Computed values

Formula  Space group  System  Functional  Highest phase-matchable effective SHG coefficient at 1064 nm [pm/V]  Phase-matched figure of merit d_eff²/n³ at 1064 nm [pm²/V²]  Kurtz–Perry effective NLO coefficient dKP at a fundamental wavelength of 1064 nm [pm/V]  Maximum second-order NLO coefficient d with the second harmonic co-polarized with the 1064 nm pump [pm/V]
BONH2  Cc, #9  wavelength: 1064  at 1064 nm, r²SCAN carried to HSE06's gap by Miller's rule  0.00  0.00  1.16  1.68